compound	space group	method	result
Pb4SSe3	#47	PBE	E_f -0.56 eV/atom
Ag3Ni	#123	LAK	average Fermi velocity 6.126 10⁵ m/s